First-principles data

crystal; symmetry; theory; real part of the relative permittivity at 633 nm; dielectric loss factor ε″ at 633 nm wavelength
RuY; P6₃/mmc; r2SCAN; 6.1; 22
Ga₃CuY₂; P3m1; r2SCAN; 7.2; 27
Ca2Fe5B4; Fmmm; r2SCAN; 5.6; 15
RuFeS₂; P4̄m2; r2SCAN+rVV10; 4.5; 17
InPtCoTi; F4̄3m; r2SCAN; 16; 25
Y₆CaTe₈; Fm3̄m; r2SCAN+rVV10; 3.0; 1.5
Al₂La₃Ge₄; C2/m; r2SCAN; -6.3; 14
Pd₄LaSrSi₄; P4/mmm; r2SCAN; -6.1; 8.2
TaTi₂Sc₃N₆; C2/m; r2SCAN; -5.6; 3.5
LaMgAg4; F-43m; r2SCAN; -10; 14
Ba₆As₃O₂; I4/mmm; r2SCAN+rVV10; 6.2; 1.1
NbVWRu; F-43m; r2SCAN; -4.6; 32
AuAg₃La₄; P4/mmm; r2SCAN; -2.4; 14
AuTi₂N; P6₃/mmc; r2SCAN; 1.8; 17
Y2Pt4AgGe3; P-4m2; r2SCAN; -2.9; 9.5
Ni₇Si₂Sb; I4/mmm; r2SCAN; -6.3; 19